Calculated properties

compound, symmetry, case, theory, calculated lowest direct bandgap [eV]
Na2PbHgCl6, R3, "ε = +1.5% along [1-100], all other strain components zero", HSEsol+SOC, 3.520